Calculated properties

## zincblende indium arsenide, vanadium on the In site, defect conc. 1E20/cm³, zero charge, 2 unpaired e⁻
HSE06 (partly with r2SCAN force constants) + T-matrix and Boltzmann transport results
remark: the same calculation in r2SCAN missed its lab check; leaves out scattering by the defect's spin or reorientation
average phonon-defect scattering rate at 0.5 THz: 0.055 ns⁻¹
average phonon-defect scattering rate at 1 THz: 1.4 ns⁻¹
average phonon-defect scattering rate at 1.5 THz: 13 ns⁻¹
average phonon-defect scattering rate at 2 THz: 50 ns⁻¹

## α-Al2O3 [R-3c], As on O's site, neutral, 1 unpaired electron, 1e20 defects/cm³
PBEsol (partly with r2SCAN force constants) + T-matrix and Boltzmann transport results
remark: the same calculation in r2SCAN missed its lab check; leaves out scattering by the defect's spin or reorientation
average phonon-defect scattering rate at 2 THz: 3.3 ns⁻¹
average phonon-defect scattering rate at 3 THz: 120 ns⁻¹
average phonon-defect scattering rate at 4 THz: 160 ns⁻¹
average phonon-defect scattering rate at 6 THz: 240 ns⁻¹
average phonon-defect scattering rate at 8 THz: 190 ns⁻¹
average phonon-defect scattering rate at 12 THz: 210 ns⁻¹

## cubic carbon [No. 227], interstitial Li, uncharged, spin moment 1 μ_B per defect, 1e20 defects per cm³
PBEsol (partly with r2SCAN force constants) + T-matrix and Boltzmann transport results
remark: the same calculation in r2SCAN missed its lab check; leaves out scattering by the defect's spin or reorientation; from a small supercell, whose images affect the defect strongly
average phonon-defect scattering rate at 4 THz: 0.18 ns⁻¹
average phonon-defect scattering rate at 6 THz: 1.0 ns⁻¹
average phonon-defect scattering rate at 8 THz: 4.0 ns⁻¹
average phonon-defect scattering rate at 12 THz: 45 ns⁻¹
average phonon-defect scattering rate at 16 THz: 100 ns⁻¹
average phonon-defect scattering rate at 24 THz: 100 ns⁻¹

## 4H-SiC [P63mc], Fe on C's site, 4H polytype, quasi-cubic (k) C site, charge +1, 1 unpaired electron, Fe relaxed off the site, like an interstitial beside a vacancy, no free-carrier scattering, 1e20 defects/cm³
r2SCAN + T-matrix and Boltzmann transport results
remark: this method missed its lab check on dopants that give free carriers; the defect's scattering is probably a little low; leaves out scattering by the defect's spin or reorientation
average phonon-defect scattering rate at 2 THz: 0.83 ns⁻¹
average phonon-defect scattering rate at 3 THz: 9.0 ns⁻¹
average phonon-defect scattering rate at 4 THz: 250 ns⁻¹
average phonon-defect scattering rate at 6 THz: 200 ns⁻¹
average phonon-defect scattering rate at 8 THz: 170 ns⁻¹
average phonon-defect scattering rate at 12 THz: 150 ns⁻¹

## rhombohedral indium gallium zinc oxide [No. 160], Si on the O site, ordered model, O site with 1×Zn + 3×In coordination, q = +4 e, Si moves off the site into a vacancy-plus-interstitial-like geometry, carrier scattering neglected, 1×10²⁰ defects per cm³
PBEsol (partly with r2SCAN force constants) + T-matrix and Boltzmann transport results
remark: the same calculation in r2SCAN missed its lab check on dopants that give free carriers; the defect's scattering is probably a little low; the real, disordered material conducts heat much less well; rough, as an atom is too loosely held to be harmonic
average phonon-defect scattering rate at 0.5 THz: 0.67 ns⁻¹
average phonon-defect scattering rate at 1 THz: 110 ns⁻¹
average phonon-defect scattering rate at 1.5 THz: 120 ns⁻¹
average phonon-defect scattering rate at 2 THz: 260 ns⁻¹
average phonon-defect scattering rate at 3 THz: 140 ns⁻¹
average phonon-defect scattering rate at 4 THz: 160 ns⁻¹

## zinc-blende GaSb [F-43m], vacancy on Ga's site, charge -3, no free-carrier scattering, 1e20 defects/cm³
PBEsol (partly with r2SCAN force constants) + T-matrix and Boltzmann transport results
remark: the same calculation in r2SCAN missed its lab check on dopants that give free carriers; the defect's scattering is probably a little low; from a small supercell, whose images affect the defect strongly; the host's gap nearly or wholly closes in this functional; a lower structure may have been missed; this charge state may not be the stable one
average phonon-defect scattering rate at 0.5 THz: 0.57 ns⁻¹
average phonon-defect scattering rate at 1 THz: 16 ns⁻¹
average phonon-defect scattering rate at 1.5 THz: 62 ns⁻¹
average phonon-defect scattering rate at 2 THz: 67 ns⁻¹
average phonon-defect scattering rate at 3 THz: 140 ns⁻¹

## zinc-blende GaP [F-43m], Ru on Ga's site, charge +1, no free-carrier scattering, 1e20 defects/cm³
r2SCAN + T-matrix and Boltzmann transport results
remark: this method missed its lab check on dopants that give free carriers; the defect's scattering is probably a little low
average phonon-defect scattering rate at 0.5 THz: 0.0030 ns⁻¹
average phonon-defect scattering rate at 1 THz: 0.039 ns⁻¹
average phonon-defect scattering rate at 1.5 THz: 0.18 ns⁻¹
average phonon-defect scattering rate at 2 THz: 1.0 ns⁻¹
average phonon-defect scattering rate at 3 THz: 12 ns⁻¹

## diamond cubic silicon, Sr substitutional, charge state +1, 1 unpaired electron, off-center Sr, free-carrier scattering neglected, defect concentration 1×10²⁰ cm⁻³
r2SCAN + T-matrix and Boltzmann transport results
remark: this method missed its lab check on dopants that give free carriers; leaves out scattering by the defect's spin or reorientation; rough, as its spin state depends on the k-points; rough, as an atom is too loosely held to be harmonic
average phonon-defect scattering rate at 1 THz: 4.0 ns⁻¹
average phonon-defect scattering rate at 1.5 THz: 18 ns⁻¹
average phonon-defect scattering rate at 2 THz: 110 ns⁻¹
average phonon-defect scattering rate at 3 THz: 86 ns⁻¹
average phonon-defect scattering rate at 4 THz: 200 ns⁻¹
average phonon-defect scattering rate at 6 THz: 190 ns⁻¹